First-principles data

Q: What does r2SCAN+rVV10 give for Cs₂Ba₂USe₆ (C2/m)?
A: The field gradient Vzz (Cs) is -6.71 ×10²¹ V/m², the field gradient's asymmetry (Cs) is 0.63, the quadrupole coupling size (Cs) is 0.557 MHz, the highest NQR line (Cs) is 0.114 MHz, the field gradient Vzz (Ba) is 6.11 ×10²¹ V/m² and the field gradient's asymmetry (Ba) is 0.28.